Calculated properties

Within HSE06 hybrid DFT, the Al_Hf-Zr_Hf complex in ferroelectric orthorhombic hafnium dioxide (remark: shallow levels aren't counted) is found to have a minimum stable charge of -1 e.
The Ge_Zr-Sr_Zr complex in m-zirconium oxide was studied in HSE06 hybrid DFT (remark: shallow levels aren't counted), where its minimum stable charge equals -4 e.